First-principles data

FeH4N2O4P (Pccn, #56) / DFT-r2SCAN / maximum integrated spin magnetization within an atomic sphere 3.92 μB / average spin splitting in the highest 1 eV of occupied states 0.024 eV / average spin splitting within 1 eV above the conduction band minimum 0.003 eV / stabilization energy of the best altermagnetic state over the best competing magnetic state 2.4 meV per magnetic atom
Ni-Pd-Sn compound NiPd3Sn2 (Ibam, #72) / DFT-r2SCAN / lightness (L*) 81 / color coordinate a* -2 / colour coordinate b* 8 / chroma C* 8
Nb-V-Al compound NbV2Al (Fm-3m, #225) / DFT-r2SCAN / electron DOS effective mass 2.7 m0 / 300 K effective density of conduction-band states NC 1.1e+20 cm^-3 / energy distance to the next-lowest conduction band with the same spin orientation 0.72 eV / mh 1.2 m0 / density of states effective mass of holes 11 m0 / 300 K effective density of valence-band states NV 8.9e+20 cm^-3
YMgPd5P2 (yttrium magnesium palladium phosphide) (P4/mmm, #123) / DFT-r2SCAN / second-order elastic constant C11 214 GPa / second-order elastic constant C12 89.6 GPa / second-order elastic constant C13 123 GPa / second-order elastic constant C33 210 GPa / second-order elastic constant C44 72.3 GPa / second-order elastic constant C66 54.1 GPa
Li3O4Sb (P2/c, #13) / DFT-HSE06 / theoretical bandgap 5.15 eV
Ca-Mg-Pd compound Ca8MgPd2 (C2/m, #12) / DFT-r2SCAN / imaginary dielectric function ε2 (interband only) at 3 eV 3.1 / imaginary dielectric function ε2 (interband only) at 5 eV 3.0
BaSr3Nb4O12 (barium strontium niobium oxide) (P4/mmm, #123) / DFT-r2SCAN / bulk modulus B 183 GPa
FeNi8Ge2 (iron nickel germanide) (Immm, #71) / DFT-r2SCAN / shortest Ni–Ge bond length 2.37 Å / shortest Fe–Ni bond length 2.44 Å